First-principles data

DFT-r2SCAN gives trigonal TaHf2Si3C6 (P3m1) (remark: doubtful: the average over energy may be far from the value at the Fermi level itself, and can even change the other way) a density of states within about 0.4 eV of the Fermi energy of 0.165 states/eV per atom.

DFT-r2SCAN gives antifluorite Li2Te (Fm-3m) (at 1.5 GPa) a unit-cell edge length a of 6.391 angstrom, a crystallographic density Dx of 3.600 g/cm3, a mean nearest-neighbour distance of 2.767 angstrom, a shortest bond length from Li to its first coordination sphere of 2.767 angstrom, a largest Li–ligand distance in the first coordination shell of 2.767 angstrom and a relative volume change of -4.933 %. In experiments on Li2Te (fluorite, Fm-3m) at ambient pressure, a = 6.5 Å (X-ray diffraction) and the density is 3.39 g/cm³ (X-ray).

DFT-PBE predicts that tetragonal ordered Hf0.5Zr0.5SiO4 (I-4m2) (-1.2% [100] uniaxial strain) has a hole effective mass (harmonic mean over directions) of 2.286 m_0, a strain energy of 1.920 meV per atom and an axial stress under uniaxial loading (tensile positive) of -4.340 GPa.

DFT-PBEsol predicts that tetragonal Mn2Fe2PdNi3 (P4mm) has a density of states within about 0.2 eV of the Fermi energy of 0.792 states/eV per atom, a spin polarisation in the vicinity of the Fermi level of -42.40 % and a largest on-site spin moment of 3.442 Bohr magnetons.

DFT-PBE predicts that trigonal AuCu2Bi3 (P-3m1) has a density of states within about 0.4 eV of the Fermi energy of 0.461 states/eV per atom.

DFT-r2SCAN predicts that BC2As (Pmm2) (+2% biaxial strain in the (100) plane) has a density of states within about 0.2 eV of the Fermi energy of 0.018 states/eV per atom.

DFT-PBEsol gives LiRhPtBi (F-43m) a density of states within about 0.2 eV of the Fermi energy of 0.899 states/eV per atom and a mean Fermi speed of 2.917 10⁵ m/s.

DFT-PBEsol predicts that rhombohedral Cs2ZnSeSO6 (R-3m) ((0001)-plane biaxial strain: +1%, cell clamped out of plane) has a calculated band gap of 3.31 eV.

DFT-PBEsol predicts that LiBGeO4 (I-4) has an effective mass of electrons of 0.59 m_0.

DFT-r2SCAN gives orthorhombic BaTiO2S (Pmm2) (-0.8% (010) biaxial strain) a calculated lowest direct bandgap of 1.843 eV.

DFT-PBEsol gives orthorhombic Pb2SnTiO6 (Pmm2) a hole effective mass (harmonic mean over directions) of 0.556 m_0.

DFT-r2SCAN gives anti-CdCl2-type cesium monoxide (-1.2% (0001) biaxial strain) a unit-cell edge length a of 4.138 angstrom, a lattice constant c of 20.57 angstrom, a crystallographic density Dx of 4.602 g/cm3, a mean nearest-neighbour distance of 2.838 angstrom, a shortest bond length from Cs to its first coordination sphere of 2.838 angstrom and a largest Cs–ligand distance in the first coordination shell of 2.838 angstrom. Experiment gives unstrained Cs2O (anti-CdCl2 type, R-3m) a = 4.256, c = 18.99 Å (single crystal, single-crystal X-ray diffraction) and a density of 4.71 g/cm³ (powder, calculated from measured lattice constants, X-ray density).